{"formula": "IrBeB3", "sg": "Pmn2_1", "xc": "DFT-HSE06", "net magnetic moment μ [μB per atom]": 0.0}
{"formula": "WTe2O7", "sg": "Pmn2_1", "xc": "r²SCAN+D4", "net magnetic moment μ [μB per atom]": 0.0}
{"formula": "TaV3O10", "sg": "P1", "xc": "r²SCAN+U", "net magnetic moment μ [μB per atom]": 0.0}
{"formula": "BiCuTe2", "sg": "R3m", "xc": "DFT-r2SCAN", "net magnetic moment μ [μB per atom]": 0.0}
{"formula": "La2Zn6Ge3", "sg": "P-62m", "xc": "DFT-r2SCAN", "net magnetic moment μ [μB per atom]": 0.0}
{"formula": "Ba5Pd4S", "sg": "Immm", "xc": "DFT-r2SCAN", "net magnetic moment μ [μB per atom]": 0.0}
{"formula": "MgCd3Te4", "sg": "Amm2", "xc": "r²SCAN+rVV10", "net magnetic moment μ [μB per atom]": 0.0}
{"formula": "AlSn2NbO6", "sg": "R3", "xc": "DFT-r2SCAN", "net magnetic moment μ [μB per atom]": 0.0}
{"formula": "Co3Se4 (tricobalt tetraselenide)", "sg": "C2/m", "xc": "r²SCAN+rVV10", "net magnetic moment μ [μB per atom]": 0.0}
{"formula": "Y4BiTiTe4", "sg": "I4/m", "xc": "DFT-r2SCAN", "net magnetic moment μ [μB per atom]": 0.0}
{"formula": "Zn2SnS2Cl4", "sg": "P-4m2", "xc": "r²SCAN+rVV10", "net magnetic moment μ [μB per atom]": 0.0}
{"formula": "PbHfSe3", "sg": "Pnma", "xc": "r²SCAN+rVV10", "net magnetic moment μ [μB per atom]": 0.0}